DFT results

Compound, Symmetry, Functional, ΔEf [eV per atom]
cubic Ni₇O₈, No. 212, r2SCAN+U, -1.11
Na5Rh2OsO8, C2/m, DFT-r2SCAN, -1.42
orthorhombic ZrVAs, No. 62, DFT-PBE, -0.86
orthorhombic NaCuS, No. 62, HSEsol, -0.76
SrMgSnF6, Cmc21, r2SCAN+rVV10, -3.51
orthorhombic MnNbSbO₆, No. 65, r2SCAN+U, -2.31
tetragonal Cs₂PdI₅, No. 123, DFT-r2SCAN, -1.02
Mn3O5, P-1, PBE+U, -1.85
CeReFeB6, Imm2, DFT-r2SCAN, -0.48
cubic aluminium, No. 229, DFT-r2SCAN, 0.11
diamond cubic Si, Fd-3m, LAK, 0.00
BaAg2P4, Fddd, DFT-r2SCAN, -0.34